Calculated properties

triclinic Sc2SnSi3O11 in P1, triclinic, on the lattice of Al2SnSi3O11 by DD-r2SCANH → computed band gap 7.19 eV
orthorhombic CsRbAuAs in Ama2, orthorhombic by hybrid DFT (HSE06) → computed band gap 1.69 eV
monoclinic VP2 in C2/m, monoclinic, +0.8% uniaxial strain along [001] by hybrid DFT (HSE06) → computed band gap 0.00 eV
trigonal Sb4Se4BrCl3 in P3m1, trigonal, -1.2% uniaxial strain along [1-100] by HSE06+D3(BJ) → computed band gap 1.45 eV
PbGe2Te3 in Cm, +2% biaxial strain in the (001) plane by hybrid DFT (HSE06) → computed band gap 0.78 eV
triclinic B6N2P2SbAs in P1, triclinic by hybrid DFT (HSE06) → computed band gap 1.41 eV
monoclinic LaFeCo2 in C2/m, monoclinic by hybrid DFT (HSE06) → computed band gap 0.00 eV
rhombohedral BTe in R-3m, rhombohedral by PBE0 → computed band gap 2.77 eV
rhombohedral AlSe in R-3m, rhombohedral by r2SCAN+D3(BJ) → computed band gap 1.46 eV
trigonal BaMg5P4 in P-3m1, trigonal by SG4 → computed band gap 0.71 eV
rhombohedral ZrTi3Te8 in R-3m, rhombohedral, -1.5% uniaxial strain along [1-100] by rVV10 → computed band gap 0.00 eV
beta-BeO, -1.2% biaxial strain in the (100) plane by hybrid DFT (HSE06) → computed band gap 9.22 eV [measured: unstrained BeO (P63mc): band gap = 10.6 eV]
orthorhombic AgPdSn in Pmc21, orthorhombic, on the lattice of AgInSn by hybrid DFT (HSE06) → computed band gap 0.00 eV
LuMg5Pd3Zn3 in Imm2 by HISS → computed band gap 0.00 eV
LiScPtSn in F-43m by vdW-DF → computed band gap 0.78 eV
tetragonal WMoPt4 in P4/mmm, tetragonal, +2.4% uniaxial strain along [001], other dimensions held by OFR2 → computed band gap 0.00 eV
LiYPtPb in F-43m by B3LYP → computed band gap 1.05 eV
Sc6Sn2C in Fm-3m by HSEsol → computed band gap 0.00 eV
tetragonal CsLiPdH2 in I4mm, tetragonal by hybrid DFT (HSE06) → computed band gap 0.54 eV
hexagonal SrZnOTe in P63mc, hexagonal by DFT (r2SCAN) → computed band gap 2.48 eV
monoclinic ScCuSe2 in C2/m, monoclinic by DD-RSH-CAM → computed band gap 1.87 eV
Mn2BiSe in C2/m by DFT (PBEsol) → computed band gap 0.00 eV
orthorhombic SrMgGe in Pnma, orthorhombic, on the lattice of SrMgSi by HSE12 → computed band gap 0.52 eV
cubic KLiGeCl6 in F-43m, cubic by r2SCAN+rVV10 → computed band gap 2.14 eV